Calculated properties

PBE0-D3(BJ)//ωB97X-D3(BJ) predicts that gaseous NiHCl (name: chlorohydridonickel) (remark: the singlet is spin-contaminated, so the true gap may differ much) has an electronic energy of the singlet state with respect to the triplet state of 0.53 eV.

ωB97M-V//ωB97X-D3(BJ) predicts that the gas-phase dissociation MoOCl(NMe2)⁺ → MoOCl⁺ + NMe2 (remark: not checked against measurements) has a fragmentation energy at 0 K of 4.08 eV.

ωB97M-V/C-PCM//B3LYP-D4 gives the aqueous cleavage of the Si-Cl bond of SiCl2(OH)-Cl by water (3 further explicit waters, in pure water, associative path) (remark: this method missed its lab check) a Gibbs energy change ΔG for forming the prereaction complex from the separated reactants at 25 °C of 9.0 kJ mol⁻¹, a relative Gibbs energy of TS1 (Si-O formation, 25 °C, separated reactants taken as zero) of 35.6 kJ mol⁻¹, a ΔG(INT1, adduct) at 25 °C relative to separated reactants of 19.0 kJ mol⁻¹, a free energy of intermediate 2 (an adduct) with respect to the isolated reactants at 25 °C of 9.2 kJ mol⁻¹, a G(TS3, Si-Cl breaking) − ΣG(isolated reactants) at 25 °C of 10.2 kJ mol⁻¹ and a Gibbs free energy of the product complex relative to the separated reactants at 25 °C of -27.4 kJ mol⁻¹.

r2SCAN gives monoclinic Hf0.5Zr0.5O2, space group P21/c, with La on 12.5% and W on 6.25% of cation sites (0 GPa, Hf13Zr13La4W2O64 quasirandom supercell, single configuration) (remark: not checked against measurements; the monoclinic phase is strongly distorted) a shortest cell edge in the pseudocubic setting of 5.162 Å, a middle pseudocubic lattice parameter of 5.227 Å and a largest pseudocubic lattice parameter of 5.495 Å.

HSE06 gives a Ga substitutional adjacent to a Sn substitutional in Si-I (charge 0, spin 1/2, about C3v symmetry, nucleus: Si with 4 Si at 2.35 to 2.36 Å, 3.87 Å from the atom with the most spin, mean of 3 alike) (remark: probably depends on the cell's size; the isotropic part lacks core polarization) an isotropic hyperfine interaction with the ²⁹Si nucleus of -6.25 MHz and an axial spin-dipolar term b of the ²⁹Si A-tensor (A∥ = a_iso + 2b) of -4.17 MHz.

CCSD(T)//ωB97X-D3(BJ) predicts that F⁻ production by DEA to gas-phase BiF4 with BiF3 as the neutral fragment (remark: not checked against measurements) has a thermochemical onset at 0 K of -2.49 eV.

r2SCAN+rVV10//rev-vdW-DF2 gives the reaction SiBr3N(CH3)2* → SiBr2N(CH3)2* + Br* on Si-terminated tetragonal WSi2(112) (remark: not checked against measurements) an energy of reaction with all species adsorbed separately of -1.77 eV.

transition-state theory on r2SCAN+rVV10 predicts that the reaction OH* + nPrCOOH → C4H7O2* + H2O (nPrCOOH = butanoic acid) on amorphous Al2O3 with 7.2 OH/nm² (surface cell area 1.11 nm², p = 10 Pa) (remark: this method missed its lab check on sticking probabilities; one patch of a glass that a learned potential made; other bonds change too; the slab has a lower form; with estimated vibrations) has a lg(r_net / s⁻¹) per site, competing pathways excluded, T = 150 °C of 4.4, a lg(r_net / s⁻¹) per site, competing pathways excluded, T = 250 °C of 4.4, a lg(r_net / s⁻¹) per site, competing pathways excluded, T = 350 °C of 4.3 and a lg(r_net / s⁻¹) per site, competing pathways excluded, T = 450 °C of 4.2.

r2SCAN predicts that an O atom (bonded to 3 Hf at 2.04 to 2.11 Å; 2.5 Å from the defect's centre; 4.0 Å into the monoclinic HfO2(010) from the electrode's outer plane) at F on O's site (1.6 Å into the monoclinic HfO2(010) from the electrode's outer plane) in a stack of monoclinic HfO2(010) between TiN(001) electrodes with 7.5 more O per nm² (remark: one small model of the interface) has a ground-state net Bader charge on the oxygen atom of -1.33 e and an electron gain Δn at the core-hole site (bands within ~1 eV of E_F) of 0.00.

harmonic transition-state theory on r2SCAN+rVV10//rev-vdW-DF2 gives the reaction Ti(CH3)Cl3* → Ti(CH3)Cl2* + Cl* on Al-terminated γ-TiAl(110) (remark: the same calculation in rev-vdW-DF2 missed its lab check on barriers; the slab's lower magnetic state isn't used) a log10 of the forward rate coefficient in s⁻¹ at 200 °C of 7.1, a log10 of the forward rate coefficient in s⁻¹ at 300 °C of 8.2, a log10 of the forward rate coefficient in s⁻¹ at 400 °C of 9.0 and a log₁₀ of the surface reaction probability per collision from the gas phase at 300 °C of 0.0.

HSE06 (partly with r2SCAN force constants) + T-matrix and Boltzmann transport predicts that Cr on Ga's site in β-Ga2O3 (C2/m) (octahedral Ga site, neutral, 3 unpaired electrons, 1e20 defects/cm³, averaged over directions) (remark: the same calculation in r2SCAN missed its lab check; leaves out scattering by the defect's spin or reorientation) has a lattice thermal conductivity κ_L at 300 K in the mass-only approximation for defect scattering of 16.2 W/m-K and a LTC at 300 K with the defect modelled solely by changes in interatomic force constants of 16.0 W/m-K.

RPBE//rev-vdW-DF2 gives the reaction CN* → C* + N* on Mo/N-terminated β-Mo2N(001) (remark: not checked against measurements) an energy of reaction with all species adsorbed separately of -0.84 eV.

r2SCAN+rVV10 predicts that a surface W atom (bonded to 10 W, and to C and S of the adsorbate; level with the adsorbate-free surface's top heavy atom) beside reacted PhSH (split into C6H5S (on W) and H (on W)) on bare W(110) slab (adsorbed at an areal density of 0.88/nm²) (remark: other products may be lower) has a smallest bond length d(W–W) of 2.72 Å, a largest bond length d(W–W) of 3.20 Å, a W(surface)-C(adsorbate) bond distance of 2.16 Å and a W(surface)-S(adsorbate) bond distance of 2.49 Å.

r2SCAN gives interstitial F in bixbyite In2O3 (lowest formation energy configuration for each q) (remark: the supercell may bias an open shell's anisotropy; not checked against measurements) an algebraically smallest eigenvalue of P_ij, the elastic dipole tensor, in the 0 charge state (positive if the crystal expands) of 4.3 eV, a second-largest principal component of the elastic dipole tensor for charge state 0 (positive if the defect expands the lattice) of 8.2 eV and a maximum eigenvalue of the elastic dipole tensor P_ij for q = 0 (positive = expansive) of 12.2 eV.

B2GP-PLYP-D3(BJ)//ωB97X-D3(BJ) gives the gas-phase dissociative electron attachment e⁻ + IMe → C5H7N2⁻ (SMILES [CH2]n1[c-][n+](C)cc1) + H (parent molecule: 1,3-dimethylimidazol-2-ylidene) (remark: not checked against measurements) a thermochemical onset at 0 K of 3.71 eV.

r2SCAN on HSE06 geometries predicts that F on the O site adjacent to interstitial F in InGaZnO4 (#10) (Ga and Zn ordered in rows, charge +1, spin 1/2, on the O site with 2 Ga and 2 Zn at a mean 1.99 Å, about C1 symmetry, nucleus: O with 1 Ga at 1.81 Å and 2 Zn at 2.11 to 2.13 Å, with the most spin) has an eQV_zz/h at the ¹⁷O nucleus of -6.05 MHz and a Voronoi spin population of the atom of 0.451 electrons.

RPBE gives Si at the Σ5 (001) twist grain boundary in bcc Mo (one solute atom per 0.99 nm²) (remark: only its sign in r2SCAN was checked against measurements) a free-surface minus interface segregation energy per solute atom (Rice-Wang, negative = embrittling), with the most stable site on either fracture surface of -0.83 eV.

B3LYP-D4/C-PCM predicts that the aqueous cleavage of the Si-Br bond of SiH3-Br by HF2⁻ (3 further explicit waters, etchant at 1 mol/L, associative path) (remark: this method missed its lab check; rough, as its top isn't a saddle) has a free energy difference at 25 °C between the two points that fix the ωB97M-V barrier (upper minus lower) of 33.0 kJ mol⁻¹.

HSE06 gives Hf on the Y site in YAG (Y3Al5O12) (#230) (remark: this method missed its lab check on levels) an E_ZPL (hole capture, initial charge 0) of 5.48 eV, a lattice relaxation energy for hole capture by the 0 charge state of 0.99 eV, an average phonon energy for hole capture in charge state 0 of 72 meV, a Huang–Rhys factor (lower bound) for hole capture in the 0 charge state of 13.7, a classical barrier for nonradiative hole capture in charge state 0 of 5.06 eV and an emission peak energy for radiative hole capture in charge state 0 of 4.48 eV.

r2SCAN+rVV10 gives TiO2 (anatase, 8 f.u. cell, 1 Te in place of Ti) (stress-free, space group Cm, the ideal anatase cell's axes a ≤ b) (remark: not checked against measurements; functionals disagree on whether it's polar; includes local shifts around the defects) an average polar shift of Ti in the a direction of 0.000 Å, an average b-axis polar displacement of titanium atoms of 0.038 Å and a polar displacement parallel to c averaged over titanium sites of 0.003 Å.

HSE06 predicts that a N antisite on the Si site in β-Si3N4 (lowest formation energy configuration for each q) (remark: the supercell may bias an open shell's anisotropy; not checked against measurements) has a defect level E(0/-1) − E_v, hydrostatic strain with ΔV/V₀ = -1.5% of 2.459 eV, a defect level E(0/-1) − E_v, hydrostatic strain with ΔV/V₀ = +1.5% of 2.084 eV, an ε(0/-1) − E_VBM at -2% biaxial (001) strain of 2.860 eV, an ε(0/-1) − E_VBM at +2% biaxial (001) strain of 1.632 eV, a defect level E(0/-1) − E_v in the most stable orientation, uniaxially stressed along [100] to -1% strain of 2.354 eV and a defect level E(0/-1) − E_v in the most stable orientation, uniaxially stressed along [100] to +1% strain of 2.145 eV.

RPBE gives adsorbed CO on bare Pt(111) (coverage 0.94 × 10¹⁴ cm⁻², molecular state) a shortest bond from adsorbate C to surface Pt of 2.11 Å.

r2SCAN gives O_N in the TaN(001)–m-HfO2(001)–TaN(001) capacitor stack (in the electrode, 4.3 Å from interface 1, coordinated by 6 Ta, 7.5×10¹³ cm⁻²) (remark: one site in one model; includes a wider rearrangement of the stack; not checked against measurements) a formation energy with E_F at the electrode Fermi level, relative to O2 and N2 molecules of -1.16 eV.

r2SCAN-D4//ωB97X-D3(BJ) gives gaseous Mn(OH) (name: hydroxomanganese) (remark: not checked against measurements) a vertical ionization energy of 7.71 eV, a first adiabatic ionization energy of 7.56 eV, an electron affinity (vertical) of 0.67 eV, an adiabatic electron affinity of 0.74 eV and a vertical detachment energy of the anion of 0.82 eV.

harmonic transition-state theory on optB88-vdW//rev-vdW-DF2 gives O2(ads) → 2 O(ads) on Rh(111) with 4.0 preadsorbed Cl atoms per nm² (simulation cell of 1.01 nm² in the surface plane) (remark: the same calculation in rev-vdW-DF2 missed its lab check on clean surfaces' barriers) a log10 of the forward rate coefficient in s⁻¹ at 200 °C of 11.4, a log10 of the forward rate coefficient in s⁻¹ at 300 °C of 11.6, a log10 of the forward rate coefficient in s⁻¹ at 400 °C of 11.8 and a 300 °C reverse rate constant per site at unit coverages, log10(k/s⁻¹) of -7.3.

LAK + Boltzmann transport with a constant mean free path gives LuNiB4 (#55) (structure optimized with r2SCAN, axes chosen so that b > a > c) (remark: the same calculation in r2SCAN missed its lab check; the mean Hall coefficient's sign depends on the scattering that is assumed; so anisotropic that a polycrystal's value can lie far from the mean) a normal Hall coefficient at 295 K (low field along a, negative for n-type conduction) of -3.38 ×10⁻¹⁰ m³/C, a weak-field ordinary Hall coefficient at 295 K with the magnetic field along the b axis of -3.59 ×10⁻¹⁰ m³/C, a low-field ordinary R_H (295 K, H ∥ c) of 3.32 ×10⁻¹⁰ m³/C and a directional mean of the ordinary Hall coefficient for ω_cτ ≪ 1 at 295 K (R_H < 0 for electrons) of -1.22 ×10⁻¹⁰ m³/C.

B2GP-PLYP-D3(BJ)//ωB97X-D3(BJ) gives the gas-phase dissociative ionization e⁻ + Si(NH2)(OMe) → Si(OMe)⁺ + NH2 + 2 e⁻ (remark: not checked against measurements) a thermochemical onset at 0 K of 10.54 eV.

r2SCAN predicts that an O vacancy with added 2 H near the interface of HfO2/SiO2 on Si0.75Ge0.25(001) strained to Si (0.1 Å deep in amorphous SiO2, taking interface 1, its contact with the top (001) face of Si0.75Ge0.25, as the origin) (remark: one site in one model; one charge is only metastable; the passivant doesn't stay bonded at the defect; the same calculation in HSE06 missed its lab check) has a Fermi level position above the Si0.75Ge0.25 VBM where the stable charge state changes between +1 and 0 of -2.80 eV.

r2SCAN+rVV10 gives Mo self-diffusion along the metastable form of the coincidence interface of Mo(110) with two sheets of graphene (16:22 surface unit cell match, twist angle 6.2°, graphene strain -0.1% and -2.6%) (remark: the same calculation in r2SCAN missed its lab check; an idealized interface; the clean interface may be only metastable) an energy of formation of a Mo vacancy of 0.63 eV and a Mo self-interstitial formation energy of 3.20 eV.

B2GP-PLYP-D3(BJ)//ωB97X-D3(BJ) gives I⁻ production by DEA to gas-phase CrO2I2 with CrO2I as the neutral fragment (remark: not checked against measurements; the double hybrid and the other functionals disagree; spin-contaminated) a thermochemical onset at 0 K of 2.45 eV.

HSE06 gives amorphous indium gallium oxide (In:Ga = 1:5 in atomic ratio) with interstitial hydrogen (180-atom model no. 4) (remark: a learned potential made the glass; not checked against measurements; the RPA puts such levels lower in energy) an E_CBM − ε(+1/-1) for the lowest-energy site at each q (hydride only at q = -1) of -0.27 eV and a depth of the thermodynamic transition level ε(+1/-1) below the CBM, using the most stable site for each charge of -0.19 eV.

DD-RSH-CAM gives interstitial Mo in alpha-quartz GeO2 (P3121) (remark: a lower state may be missing; less sure for a partly filled d or f shell; an unsure finite-size correction; the carriers may be the host's own; a charge may not be stable; the host's gap may be too wide; this method missed its lab check) a (6+/5+) level relative to the valence band maximum of 1.47 eV and a (6+/5+) level's depth below the conduction band minimum of 7.20 eV.